Calculated properties

Task: estimate the PET-OMat-S (machine-learned potential) result for CaPr2S3 (P-3m1, trigonal).
Answer: wavenumber of the lowest-lying optical phonon at the Brillouin zone centre (negative if imaginary) 92.43 cm^-1

Q: What does HSE give for Ti4GePN2 (P-6m2, hexagonal)?
A: The heat of formation is -1.39 eV per atom.

Task: estimate the r²SCAN result for LaYFe2Ge2Si4 (Amm2, orthorhombic).
Answer: heat of formation -0.45 eV per atom

Q: What does PBEsol+SOC give for VMo (Pm-3m, cubic)?
A: The heat of formation is -0.12 eV per atom.

Q: What does PET-MAD-S 1.6 (machine-learned potential) give for Li3AgAu2At6 (P31m, trigonal)?
A: The V/N is 37.6 Å³/atom.

Task: estimate the SevenNet-0 (machine-learned potential) result for Ca2H2O2ClBr (P3m1, trigonal).
Answer: V/N 17.2 Å³/atom

Q: What does r²SCAN give for KSrSb (P4/nmm, tetragonal)?
A: The V/N is 44.3 Å³/atom.

Task: estimate the GGA-PBEsol result for Pb5HgSe3Te3 (P3m1).
Answer: computed band gap 0.39 eV

Q: What does GGA-PBEsol give for CaPdZn (Imma, orthorhombic)?
A: The wavenumber of the lowest-lying optical phonon at the Brillouin zone centre (negative if imaginary) is 99.25 cm^-1, the dimensionless electron–phonon coupling λ_el-ph is 0.392 and the mean free path l_e of conduction electrons at 300 K is 7.636 nm.

Task: estimate the r²SCAN result for InGaAlBAs4 (I-4, tetragonal) (cell parameters taken from InGaAlBP4).
Answer: ⟨d_NN⟩ 2.184 Å and d_avg (As site to first-shell neighbours) 2.045 Å

Task: estimate the DFT-LDA result for SrGa4Se7 (C2/c, monoclinic) (remark: doubtful: it includes the strain energy of another functional's geometry).
Answer: heat of formation -0.74 eV per atom

Q: What does PET-OMAD-S (machine-learned potential) give for ordered In0.2Al0.8Sb (I-4m2, tetragonal) (ε_biax = -2.4% in the (001) plane, all other strains zero)?
A: The strain energy is 12.28 meV per atom and the mean in-plane normal stress in the tension-positive convention is -2.886 GPa.